According to DFT-r2SCAN, Si: silicon with 1 C and 4 O added, structure 88f751 has an E_rel (start = 0) of -4.42 eV.

According to PBEsol, SiC: 4H-SiC with 1 Al and 2 C added, and 2 Si removed, in charge state −1, structure f876f6 has an E_rel (start = 0) of 0.70 eV.

At the DFT-r2SCAN level, SiO2: α-quartz with 1 Ge and 3 O added, and 1 Si removed, structure f059d4 shows an E_rel (start = 0) of -2.77 eV.

According to DFT-r2SCAN, HfO2: monoclinic HfO2 with 2 O added, in charge state −2, structure a914dd has an E_rel (start = 0) of -0.49 eV.

At the DFT-r2SCAN level, GaN: GaN with 3 N removed, in charge state +2, structure eaae89 shows an E_rel (start = 0) of -0.26 eV.

According to PBEsol, MoS2: monolayer MoS2 with 1 Ni and 3 O added, structure 7f3ade has an E_rel (start = 0) of -2.47 eV.